crystal & symmetry & method & result \\
\hline
Ca2PdZn4Ga3 & No. 115 & DFT-r2SCAN & states at the Fermi level per eV per atom of its element (Ca 3d) 0.39; states at the Fermi level per eV per atom of its element (Pd 4d) 0.24; states at the Fermi level per eV per atom of its element (Zn 3d) 0.013; states at the Fermi level per eV per atom of its element (Ga 4s) 0.039; states at the Fermi level per eV per atom of its element (Ga 4p) 0.56 \\
Sc3HfAl8 & No. 156 & DFT-r2SCAN & states at the Fermi level per eV per atom of its element (Sc 3d) 0.90; states at the Fermi level per eV per atom of its element (Hf 5d) 0.98; states at the Fermi level per eV per atom of its element (Al 3p) 0.16 \\
NpAm2O6 & P-3m1 & r2SCAN+U & states at the Fermi level per eV per atom of its element (Np 6d) 0.027; states at the Fermi level per eV per atom of its element (Np 5f) 0.73; states at the Fermi level per eV per atom of its element (Am 6d) 0.040; states at the Fermi level per eV per atom of its element (Am 5f) 1.44; states at the Fermi level per eV per atom of its element (O 2p) 0.22 \\
Nb2MoS6 & No. 12 & r2SCAN+rVV10 & states at the Fermi level per eV per atom of its element (Mo 4d) 0.76; states at the Fermi level per eV per atom of its element (Nb 4d) 0.36; states at the Fermi level per eV per atom of its element (S 3p) 0.19 \\
AuGa & No. 62 & DFT-r2SCAN & states at the Fermi level per eV per atom of its element (Au 5d) 0.073; states at the Fermi level per eV per atom of its element (Ga 4s) 0.11; states at the Fermi level per eV per atom of its element (Ga 4p) 0.23 \\
V2CoRh6 & Fmmm & DFT-r2SCAN & states at the Fermi level per eV per atom of its element (V 3d) 0.55; states at the Fermi level per eV per atom of its element (Co 3d) 0.64; states at the Fermi level per eV per atom of its element (Rh 4d) 0.65 \\
Sc5Sn2Ge2 & Cmce & DFT-r2SCAN & states at the Fermi level per eV per atom of its element (Sc 3d) 0.40; states at the Fermi level per eV per atom of its element (Sn 5s) 0.009; states at the Fermi level per eV per atom of its element (Sn 5p) 0.34; states at the Fermi level per eV per atom of its element (Ge 4s) 0.008; states at the Fermi level per eV per atom of its element (Ge 4p) 0.12 \\
Ag7Zn3 & C2/m & DFT-r2SCAN & states at the Fermi level per eV per atom of its element (Ag 4d) 0.041; states at the Fermi level per eV per atom of its element (Zn 3d) 0.004 \\
Mg2MoPd9 & No. 123 & DFT-r2SCAN & states at the Fermi level per eV per atom of its element (Mo 4d) 1.28; states at the Fermi level per eV per atom of its element (Pd 4d) 0.56 \\
Y5Bi4P & I4/m & r2SCAN+rVV10 & states at the Fermi level per eV per atom of its element (Y 4d) 0.15; states at the Fermi level per eV per atom of its element (Bi 6s) 0.001; states at the Fermi level per eV per atom of its element (Bi 6p) 0.10; states at the Fermi level per eV per atom of its element (P 3p) 0.046 \\
CaCu5-type YCu5 & - & DFT-r2SCAN & states at the Fermi level per eV per atom of its element (Y 4d) 0.84; states at the Fermi level per eV per atom of its element (Cu 3d) 0.13 \\
RbRhIrSb2 & I-4m2 & r2SCAN+rVV10 & states at the Fermi level per eV per atom of its element (Rh 4d) 0.27; states at the Fermi level per eV per atom of its element (Ir 5d) 0.29; states at the Fermi level per eV per atom of its element (Sb 5s) 0.010; states at the Fermi level per eV per atom of its element (Sb 5p) 0.34 \\